First-principles data

According to r²SCAN, the I1 stacking fault on (0001) in AlN (space group P63mc) (under 3% tensile strain along the plane's normal, counting the work against that constant stress, repeated every 49 Å) (remark: not checked against measurements) has a computed band gap narrowing of 0.077 eV, a valence band edge relative to the perfect crystal's of 0.053 eV and a conduction band edge relative to the perfect crystal's of -0.024 eV.